Computed values

HfPtSi2 (space group Pmn2_1, orthorhombic), ε_biax = -1.5% in the (100) plane | GGA-PBE | DOS near EF (about ±0.2 eV): 0.326 states/eV per atom | strain energy per atom: 5.060 meV/atom | mean in-plane normal stress in the tension-positive convention: -3.349 GPa